Si [Pbam] by r2SCAN shifted to the HSE06 gap → refractive index at long wavelengths 3.36, electronic permittivity 11.3, refractive index at 589 nm 3.91, birefringence at long wavelengths 0.106, birefringence at 589 nm 0.273, onset of direct absorption at 1 per μm 2.13 eV; vs measured: Si (Fd-3m): refractive index = 3.5 (at 1300 nm), electronic permittivity = 12.1